α-germanium, complex formed by a substitutional tin impurity and hydrogen at an interstitial site, at the measured lattice, charge 0, spin 1/2, about C3v symmetry, nucleus: Ge with 4 Ge at 2.44 to 2.45 Å and 1 H at 2.77 Å, 3.97 Å from the atom with the most spin, mean of 3 alike; r2SCAN on HSE06 geometries (remark: this charge is never the stable one; sensitive to the k-mesh); N↑ − N↓ in the atom's Voronoi cell 0.046 electrons
additional yttrium atom in the amorphous NbN matrix, largest interstitial voids as initial sites, relaxed, arithmetic mean over sites; RPBE on r2SCAN geometries (remark: the same calculation in r2SCAN missed its lab check; a learned potential made the glass; the glass settled further at some sites; other atoms move most in some hops; single hops understate the barrier to diffusion); lowest single-hop migration barrier 2.63 eV; E_sol(TS) of the lowest-barrier hop, ref. bulk Y 1.75 eV
β-Si3N4(10-10) with 4.5 NH2 and 4.5 NH per nm², band of the Si-N stretch of NH2 bonded to Hf and Si (mixed with the rock of NH2 bonded to Hf and Si; one mode per cell) at the reacting site after the step N-H* + HfCl4 → N-HfCl3* + HCl, 1.3 nm² cell; PBEsol (remark: not checked against measurements; the product may have lower forms; rough, from few k-points); IR intensity per cell summed over both in-plane directions 26 km/mol
interstitial H near the Si(001)/Si2N2O interface, depth 1.3 Å in Si (interface 2), bonded to 2 Si in charge state +1 and to 1 Si in charge state -1; TASK (remark: one site in one model; a metastable level in HSE06; the same calculation in HSE06 missed its lab check); E(+1/0) − E_V, with E_V of Si 0.72 eV; E(0/-1) − E_V, with E_V of Si 0.17 eV